Ca2Sr5 in C2/m, (110)-oriented surface, 10.6 Å thick film / PBEsol / N(E) within ~0.2 eV of E_F 1.394 states/eV per atom
Bi2PdY6 in P31m, neutral native Bi interstitial (Bi(i)), 27-atom supercell, referenced to the pure elements / PBEsol (remark: doubtful: a label or description may not fit the structure that was computed) / defect formation enthalpy ΔH_f 0.00 eV
Sn6Cu4AuCo in P-3m1, (10-10)-oriented surface, 10.6 Å thick film / r2SCAN (remark: doubtful) / N(E) within ~0.2 eV of E_F 0.510 states/eV per atom
AlIn6As2Sb5 in Cm, neutral In monovacancy (V(In)) (site 5 of 6), 42-atom supercell, referenced to the pure elements / HSE06 (remark: doubtful: it includes the strain energy of another functional's geometry) / defect formation enthalpy ΔH_f 3.25 eV
kesterite ZnCu2GeTe4, substitutional Na impurity at the Ge site (Na(Ge)), substitution level 1/4 / r2SCAN / unit-cell edge length a 6.028 Å / unit-cell edge length c 12.15 Å / average bond length at the dopant site (4 nearest neighbors) 2.909 Å / per-atom volume change ΔV/V_0 1.424 %
Ga4PdSc5 in P4/mmm / SG4 / N(E) within ~0.2 eV of E_F 0.440 states/eV per atom
Fe3Co4Pt in I4/mmm, neutral Fe-on-Co antisite, 32-atom cell, from the pure elements / HSE06 (remark: doubtful: it includes the strain energy of another functional's geometry) / defect formation enthalpy ΔH_f 0.47 eV
Sn5Si3Ge8 in Pm / r2SCAN / unit-cell edge length a 7.215 Å / unit-cell edge length b 4.149 Å / unit-cell edge length c 13.78 Å / β (conventional cell) 90.02 degrees
Zn5S2SeTe2 in R3m, neutral Te vacancy (site 2 of 2), 40-atom cell / HSE06 / calculated widest DOS gap near the Fermi level E_F 1.372 eV / calculated energy separation between the highest filled and lowest empty states 1.372 eV
SrSb2Se4 in Fdd2, neutral Sr monovacancy (V(Sr)), 28-atom supercell, referenced to the pure elements / HSE06 (remark: doubtful: it includes the strain energy of another functional's geometry) / defect formation enthalpy ΔH_f 5.34 eV
CdSrCs2As2 in P-4m2, neutral interstitial Ar atom (Ar(i)), 48-atom supercell, referenced to the pure elements / r2SCAN / defect formation enthalpy ΔH_f 1.05 eV
Fe4RuTi5 in P4/mmm, (110)-oriented surface, 8.3 Å thick film / PBEsol / surface energy γ 2.82 J m-2
Ga4CaO7 in C2/c / GW (G₀W₀@r2SCAN) / calculated widest DOS gap near the Fermi level E_F 4.963 eV / calculated energy separation between the highest filled and lowest empty states 4.963 eV
FePd2Au in P4/mmm, neutral Fe vacancy, 32-atom cell / PBEsol / average nearest-neighbor outward relaxation at the defect site -0.027 Å / maximum atomic displacement in the host lattice 0.080 Å
AlVTi5C3 in R3m, neutral Ti on the vanadium site (Ti(V)), 40-atom simulation cell / PBEsol (remark: doubtful) / total spin magnetic moment of the cell 0.000 μB / maximum atom-resolved spin moment 0.000 μB
kotulskite (palladium monotelluride), (11-20)-oriented surface, 6.2 Å thick film / PBEsol / surface energy γ 0.62 J m-2